First-principles data

According to optPBE-vdW, Zn3Sr4Si (space group Pmm2) has a cell volume per atom of 30.8 Å³ per atom.
At the PBEsol level, InCaCl6 (space group Fm-3m) shows a frequency of the lowest Γ-point optical mode (negative values denote imaginary frequencies) of -27.94 cm-1.
According to r2SCAN, SiSn (space group P3m1) has an effective mass of electrons of 0.13 m₀.
At the HSEsol level, AuCu3-type uranium trialuminide (+2.25% uniaxial strain along [001]) (remark: not the ground state) shows a D(E) averaged from about 0.2 eV below to about 0.2 eV above EF of 0.373 states/eV per atom, a spin polarization near EF of 28.17 %, a largest local spin magnetic moment μ_spin of 2.142 Bohr magnetons, an E_strained − E_unstrained of 7.623 meV/atom and a longitudinal stress in uniaxial tension (+) or compression (−) of 3.705 GPa.